Calculated properties

At the HSE03 level, a (010) slab of Hg<sub>2</sub>ZnSeTe<sub>2</sub> (space group Cm, no. 8) (8.8 Å thick) shows a computed smallest valence-to-conduction band gap at the same k-point of 1.494 eV.

At the HISS level, Mg<sub>2</sub>ZnN<sub>2</sub> (space group C2/m, no. 12) shows a computed smallest valence-to-conduction band gap at the same k-point of 2.369 eV.

At the HSE06+D3 level, a 2D form of ordered In<sub>0.5</sub>Ga<sub>0.5</sub>Se (space group Pmma, no. 51) (1 layer thick) shows a computed smallest valence-to-conduction band gap at the same k-point of 2.613 eV and a directionally averaged hole effective mass (harmonic mean) of 2.852 m0.

According to PBEsol, the (101) surface of RbCaCl3 (space group P4/mbm) (8.7 Å film) has a computed smallest valence-to-conduction band gap at the same k-point of 4.847 eV.

At the HSE06 level, a (100) slab of FrNaH<sub>2</sub> (space group P4/nmm, no. 129) (13.5 Å thick) shows a computed smallest valence-to-conduction band gap at the same k-point of 3.344 eV.

According to HSE06, a (100) slab of CsH<sub>2</sub>I (space group Pmmn, no. 59) (10.8 Å thick) has a computed smallest valence-to-conduction band gap at the same k-point of 4.936 eV.